## clean Si(001)-2×1, with its top layer of Ge, reaction Pb (adatom) + Ge (top layer) → Pb (top layer) + Ge (adatom) (incorporation of an adatom), simulation cell of area 2.36 nm²
r2SCAN+rVV10 results
mean length of the Pb atom's bonds to the host (as an adatom): 2.87 Å
mean length of the Pb atom's bonds to the host (in the top layer): 2.79 Å